DFT results

crystal	space group	case	theory	remark	result
Si at the Σ3 symmetric tilt GB (coherent twin, plane (112), axis [1-10]) in bcc Mo	-	substituting for Mo, 8.22 solute atoms per nm²	DFT (r2SCAN)	-	minimum Si-Mo internuclear distance 2.57 Å; nearest-neighbor Si-Si distance (shortest) 2.73 Å; net atomic charge of the Si solute from Bader analysis -0.40 e; normal expansion relative to the clean grain boundary -0.25 Å
clean Ru(0001)	-	reaction Hf(NEtMe)4 → Hf(NEtMe)3* + NEtMe* (Hf(NEtMe)4 = tetrakis(ethylmethylamido)hafnium) at a full inhibitor layer of butanethiol (bound by BuSH → C4H9S* + ½ H2; 5.7 per nm²), 1.57 nm² cell	r²SCAN+rVV10	not checked against measurements; a surface atom is drawn up, over an unknown barrier; the top may be a constrained point on the way into the layer	TS energy relative to separated reactants 7.29 eV; change in transition-state energy due to the inhibitor (inhibited − uninhibited, most favorable site on each) 10.37 eV
amorphous TiO2 with 4.1×10¹⁴ OH/cm²	-	MoO2Cl2 adsorbed, 1.46 nm² cell	transition-state theory on ωB97M-V//r²SCAN+rVV10	not checked against measurements; one patch of a glass that a learned potential made	activation energy for molecular desorption from the Arrhenius equation at 250 °C 1.19 eV; log10 of the first-order rate constant for molecular desorption in s⁻¹ at 150 °C 4.2; log10 of the first-order rate constant for molecular desorption in s⁻¹ at 250 °C 7.0; log10 of the first-order rate constant for molecular desorption in s⁻¹ at 350 °C 8.8; log10 of the first-order rate constant for molecular desorption in s⁻¹ at 450 °C 10.1
cubic ruthenium monosilicide	No. 221	Al_Si center	LAK + defect scattering theory	not checked against measurements; may not be converged with the cell's size	residual resistivity per atomic percent in the dilute limit 0.686 μΩ cm per at.%
a-InGaZnO4 (cooling rate 3 K/ps)	-	O atom (bonded to 2 In, 1 Ga and 1 Zn; 3.16 Å from the defect) at an O vacancy holding two H (charge +2; as one H on metal and a hydroxyl; the missing O was bonded to 2 In and 1 Ga; nearest metals Ga at 1.9 Å, In at 2.0 Å, In at 2.3 Å, Ga at 3.3 Å and Zn at 3.6 Å)	LAK on r²SCAN geometries	such values missed their lab check; a learned potential made the glass	¹⁷O quadrupole coupling C_Q (eQV_zz/h) 2.54 MHz
the aqueous cleavage of the Hf-N bond of Hf(OH)3-NH2 (a cluster model of the oxidised surface of a nitride of Hf) by water	-	3 further explicit waters, in pure water, hydrolysis	ωB97M-V/C-PCM//B3LYP-D4	this method missed its lab check; the metal has fewer neighbors than in many solids, so may react far more easily than its film; the metal may hold too few waters; ωB97M-V's barriers on metals are below measured ones	Gibbs free energy barrier at 25 °C (largest rise from the reactants or any preceding minimum) 62.0 kJ/mol; log10 of the pseudo-first-order Eyring rate constant per bond in s⁻¹ at 25 °C in pure water 1.9
argutite (germanium(IV) oxide)	-	Al_Ge center, charge -1, no free-carrier scattering, 1e20 defects/cm³, averaged over directions	PBEsol (partly with r²SCAN force constants) + T-matrix and Boltzmann transport	the same calculation in r2SCAN missed its lab check on dopants that give free carriers; the defect's scattering is probably a little low	lattice thermal conductivity κL at room temperature including only the force-constant perturbation of the defect 43.4 W/m·K
[In(NO3)2(H2O)4]⁺ dissolved in water	-	octahedral, singlet, ligand bound by 2 O; ligand, in any protonation state: nitrate	ωB97M-V/SMD//B3LYP-D4 with no outer waters	-	lowest Wiberg bond order from In to the ligand's O 0.36; highest Wiberg bond order from In to the ligand's O 0.37; WBI_min(In–OH2) 0.31; WBI_max(In–OH₂) 0.32
gaseous HfF2(NMe2)2⁺	-	doublet, cation of: bis(dimethylamido)difluorohafnium	ωB97X-D3(BJ)	-	ZPE correction 4.535 eV
a-Si3N4 slab terminated by NH2 (4.3 nm⁻²) and NH (4.3 nm⁻²)	-	reaction [C5HF6O2]* + Mo(CO)6 → [C5HF6O2]Mo(CO)5* + CO at a full inhibitor layer of hexafluoroacetylacetone (enol) (bound by Hhfac + NH2* → C5HO2F6* + NH3; 1.7 per nm²), less one molecule per cell,, 1.16 nm² cell, gas at 10 Pa	transition-state theory on optB88-vdW//r²SCAN+rVV10	not checked against measurements; its edge-sharing tetrahedra may be unusually reactive; one patch of a glass that a learned potential made; the slab has a lower form; with estimated vibrations	Arrhenius activation energy Ea with the adsorbed state as initial state, T = 250 °C 1.47 eV; log10[k(250 °C)/s⁻¹] for the adsorbed precursor state reacting -1.2; log10 of the backward rate constant (s⁻¹) at 250 °C 8.2; lg(k_des/s⁻¹) for gaseous product desorption, T = 250 °C 12.7; log10 of the reaction probability at 250 °C -10.1
trigonal tellurium	-	H_Te center, with the pure elements as reservoirs	hybrid DFT (HSE06)	an unsure finite-size correction; not checked against measurements	midgap formation energy 0.81 eV; thermodynamically stable charge state at EF = E_VBM + Eg/2 -1 e; energy of formation for net charge +1 with the electron chemical potential at the VBM 0.88 eV; energy of formation for net charge -1 with the electron chemical potential at the VBM 1.17 eV
gas-phase dissociation Co(MeCp)2 → Co(MeCp) + MeCp	-	-	B2GP-PLYP-D3(BJ)//ωB97X-D3(BJ)	not checked against measurements	D_0 3.81 eV
monoclinic HfO2	P21/c	interstitial N next to interstitial N, charge +1, spin 1/2, about C1 symmetry, nucleus: Hf with 7 O at 2.05 to 2.36 Å and 1 N at 2.31 Å, 3.35 Å from the atom with the most spin	r²SCAN on HSE06 geometries	this charge is never the stable one	site spin magnetisation (Voronoi-cell integration) 0.012 electrons
C2/m β-Ga2O3 with 8.33% B-for-Ga substitution (3.2×10²¹ dopants per cm³)	-	periodic array of neutral dopants, site beside 4 O, at the undoped r2SCAN lattice, no spin-orbit coupling	DFT (r2SCAN)	not checked against measurements	number of free charge carriers in the host bands per impurity atom 0.00
β-gallium sesquioxide	-	Tc-for-Ga substitution, on Ga bonded to 6 O at 2.00 Å on average, magnetization 1 μB per cell at charge +3 and 2 μB per cell at charge +2, not the lowest-energy form at charge +3	DFT (r2SCAN)	one charge would lose its carrier to a band; this method missed its lab check	trap level Et − Ev (+3/+2) -0.27 eV; trap depth Ec − Et (+3/+2) 3.29 eV
indium-doped wurtzite AlN (25% of cation sites) with dopants filling consecutive basal planes in turn	-	stress-free, Al36In12N48 cell, single domain	DFT (r2SCAN)	not checked against measurements	stiffness matrix element C11 330 GPa; stiffness matrix element C12 119 GPa; stiffness matrix element C13 102 GPa; stiffness matrix element C33 371 GPa; stiffness matrix element C44 84 GPa
clean Rh(111)	-	N atom (bonded to 2 C and Ta; one of 2 alike) of intact adsorbed Ta(NMe2)5, coverage 1.01 per nm²	PBEsol ΔSCF on r²SCAN+rVV10 geometries	not checked against measurements; at best metastable, as a reacted form is lower; the hole is probably overscreened in this small cell; a charge-transfer final state, so the main line may lie higher	core-level N 1s binding-energy shift (relative to N bonded to 2 C and Ta in gaseous Ta(NMe2)5, 1.44, 1.45 and 2.03 Å from its heavy neighbours, after adding the adsorbate-free surface's work function) 0.38 eV
CoCl2* + H* → CoCl* + HCl* on CoAl(110) (Al/Co termination)	-	-	rev-vdW-DF2	this method missed its lab check; the program warned about an electronic state	activation energy relative to the separately adsorbed reactants 2.14 eV
an isolated pair of neutral Be and Tl atoms	-	lowest electronic state found, relative to the separate atoms	scalar-relativistic MP2	not checked against measurements	potential energy of interaction with the atoms 0.3 Å apart 2128.1 eV; potential energy of interaction with the atoms 0.35 Å apart 1458.0 eV; potential energy of interaction with the atoms 0.4 Å apart 1025.8 eV; potential energy of interaction with the atoms 0.45 Å apart 742.2 eV; potential energy of interaction with the atoms 0.5 Å apart 551.8 eV; potential energy of interaction with the atoms 0.6 Å apart 325.5 eV
an O vacancy near the interface of amorphous HfO2 on amorphous InGa3Zn2O8	-	2.0 Å into the amorphous HfO2 from interface 2, total charge +1, reaction: H in the O vacancy → the vacancy + H on a nearby anion	r²SCAN + harmonic transition-state theory	one path at one site in one model; may include a change elsewhere in the stack; only H's modes are counted; no tunnelling; not checked against measurements	forward kinetic isotope effect, kH/kD, at 125 °C 1.9; forward kinetic isotope effect, kH/kD, at 400 °C 1.6
niobium substituting for tungsten in a free-standing 2H Janus WSSe single layer	-	-	hybrid DFT (HSE06)	such sites, shapes and spins missed their lab check	minimum Nb–S distance for defect charge -1 2.45 Å; Bader charge on Nb (q = -1) 1.58 e
missing oxygen atom in amorphous In-Ga-Zn oxide with In, Ga and Zn in the atomic ratio 1:3:2	-	mean over samples	HISS + transition-state theory with r²SCAN prefactors	a learned potential made the glass; not checked against measurements	Ea(D) of the defect (q = +2, 100–400 °C) 1.76 eV
WOCl4/Si(100)-p(2×2), clean surface with buckled dimers	-	coverage 0.85 per nm², intact	r²SCAN+rVV10	the program warned about an electronic state; not fully relaxed; at best metastable, as a reacted form is lower in r2SCAN+rVV10	closest bonding distance of adsorbate Cl to surface Si 2.27 Å; closest bonding distance of adsorbate O to surface Si 1.71 Å; largest W-Cl bond length change, adsorbed minus free molecule 0.200 Å; largest W-O bond length change, adsorbed minus free molecule 0.163 Å
atomic N adsorbed on α-cristobalite SiO2(101) with 4.9 F per nm²	-	coverage 0.61 per nm², reacted: NO (with O from the surface, on Si)	r²SCAN+rVV10	not checked against measurements; other products may be lower	E_ads for reactive adsorption from the gas phase (negative if exothermic) -0.65 eV
4-layer stack of H-MoTe2 in AbA CaC AcA CaC stacking	-	sites lettered from the bottom, anions in capitals	rev-vdW-DF2	not checked against measurements	lattice constant (fixed at the monolayer value) 3.523 Å; per-interface interlayer cohesive energy 23.63 meV/Å²; potential step (top vacuum minus bottom vacuum) 57.8 mV; vertical electric polarisation P_2D (upwards taken as positive) 0.512 pC/m
gas-phase reaction Al(CH3CH(CH2)CH3)2(N(CH3)2) → AlH(CH3CH(CH2)CH3)(N(CH3)2) + CH3C(CH2)CH3	-	-	r²SCAN+rVV10//PBE0-D3(BJ)	the same calculation in ωB97M-V missed its lab check	ΔrH(298 K) 106.0 kJ/mol
Au adatom on freestanding monolayer 1T-ZrS2	-	-	hybrid DFT (HSE06)	depends on the cell's size; not checked against measurements	binding energy of the free neutral atom to the sheet (positive if bound) 0.93 eV
defect complex of an oxygen vacancy and an added fluorine atom near the a-HfO2/a-In3GaZn2O8 heterointerface	-	0.8 Å into the amorphous HfO2 from interface 1	HISS	one site in one model; the defect moves or rebonds away from this site; a lower structure may be missing; not checked against measurements	binding energy of F relative to a free F atom (positive if bound), Fermi level at the VBM of amorphous In3GaZn2O8 1.93 eV; binding energy of F relative to a free F atom (positive if bound), Fermi level at midgap of amorphous In3GaZn2O8 3.53 eV; binding energy of F relative to a free F atom (positive if bound), Fermi level at the CBM of amorphous In3GaZn2O8 5.12 eV
ZrO2 in space group Pca2₁ (No. 29)	-	(101) film at -3% biaxial strain	DFT (r2SCAN)	not checked against measurements	calculated electronic band gap 4.40 eV
wurtzite Al0.83Sc0.17N with 12.5% Y on the cation sublattice	-	stress-free, one quasi-random Al34Sc8Y6N48 cell	r²SCAN+rVV10	this method missed its lab check	ε∞ perpendicular to c 4.96; optical dielectric constant along the c-axis 5.16
3-layer MoS2 structure ordered AbA, CaC, AcA from bottom to top	-	sites lettered from the bottom, anions in capitals	HSE06 on r²SCAN+rVV10 geometries	not checked against measurements	valence band maximum at the Γ point with respect to the top-surface vacuum level -5.825 eV; projected weight of the highest-energy valence band state on layer 1 from the bottom 26 %; projected weight of the highest-energy valence band state on layer 2 from the bottom 57 %; projected weight of the highest-energy valence band state on layer 3 from the bottom 17 %; conduction band edge at K with respect to the vacuum level above the slab -4.220 eV; proportion of the conduction-band-edge state localised in layer 1 from the bottom 0.00 %
amorphous In-Ga-Zn oxide (In:Ga:Zn = 5:1:3)	-	O atom (bonded to 3 In; 3.06 Å from the defect) at interstitial H (charge -1; as H on metal; nearest metals Zn at 1.7 Å, In at 1.9 Å, In at 2.9 Å, Zn at 3.1 Å and In at 3.5 Å)	DFT (r2SCAN)	such values missed their lab check; a learned potential made the glass; usually not the lowest form at this charge; includes a lasting rearrangement of the glass	¹⁷O quadrupole coupling C_Q (eQV_zz/h) 6.12 MHz; quadrupolar asymmetry parameter ηQ 0.42